| Crystal | Symmetry | Case | Method | Mean NN distance [angstrom] | Film thickness t from the outermost nuclear positions [angstrom] | min. internuclear distance [angstrom] |
|---|---|---|---|---|---|---|
| Pb<sub>2</sub>SnS<sub>3</sub> | Immm | (100) facet, film 6.2 angstroms in thickness | r2SCAN | 2.755 | 4.097 | 2.564 |
| Hf2NbVN4 | Cm | (010) surface, 7.8 Å film | r2SCAN | 2.057 | 6.330 | 1.923 |